NaLiTa2O6 (space group R32) by SevenNet-0 (machine-learned potential) -> E_mix (ref. LiTaO3 and NaTaO3, both R-3c) 17.41 meV atom⁻¹